When a (210) slab of pyrochlore Pb2Os2O7 is calculated with r2SCAN meta-GGA (remark: perhaps lowered by a distortion), the E_surf is 0.61 J/m2.

As measured, C (diamond, Fd-3m) has a surface energy of 5 J/m² (freshly cleaved, rounded value). We ran r2SCAN meta-GGA on a (331) slab of diamond (carbon) and found that its E_surf is 5.20 J/m2.

We ran DFT-LDA on a (001) slab of Cd4 Hf6 N3 Tl2 (No. 12) and found that its E_surf is 0.81 J/m2.

We ran r2SCAN meta-GGA on a (20-1) slab of Mo1 N3 Ti1 V1 (No. 11) and found that its E_surf is 2.40 J/m2.

When a (001) slab of Al1 Li1 Pt2 (No. 123) is calculated with r2SCAN meta-GGA, the E_surf is 1.71 J/m2.

We ran r2SCAN meta-GGA on a (100) slab of Ba13 O48 Ta16 (No. 225) and found that its E_surf is 1.18 J/m2.

We ran r2SCAN meta-GGA on a (0001) slab of Ac3 O4 (No. 164) and found that its E_surf is 0.66 J/m2.

When the (321) surface of Zn4In6Se13 (I-43m) is calculated with r2SCAN meta-GGA, the E_surf is 0.14 J/m2.